Simulation summary

orthorhombic CoGe3Zr [Cmmm, No. 65]; r2SCAN; per-atom electron population of the occupied Zr(4d) states 3.1; Zr 4d-band center vs. EF (occupied states) -2.45 eV; per-atom electron population of the occupied Co(3d) states 8.1; Co 3d-band center vs. EF (occupied states) -2.00 eV; per-atom electron population of the occupied Ge(4s) states 1.3; Ge 4s-band center vs. EF (occupied states) -9.32 eV
PtSnP [P21/c]; r2SCAN; per-atom electron population of the occupied P(3p) states 3.6; P 3p-band center vs. EF (occupied states) -4.12 eV
orthorhombic Ga2Na2S6Si [Fdd2, No. 43]; r2SCAN; per-atom electron population of the occupied Ga(4s) states 1.0; band center ε_4s − E_VBM of occupied Ga states -7.11 eV; per-atom electron population of the occupied Ga(4p) states 1.7; per-atom electron population of the occupied Si(3p) states 2.2; per-atom electron population of the occupied S(3p) states 4.7; band center ε_3p − E_VBM of occupied S states -1.94 eV
rhombohedral Br6CdGeTl2 [R3, No. 146]; r2SCAN+rVV10; per-atom electron population of the occupied Tl(6s) states 2.0; band center ε_6s − E_VBM of occupied Tl states -3.97 eV; per-atom electron population of the occupied Tl(6p) states 0.7; per-atom electron population of the occupied Cd(4d) states 10; band center ε_4d − E_VBM of occupied Cd states -8.08 eV; per-atom electron population of the occupied Ge(4s) states 1.9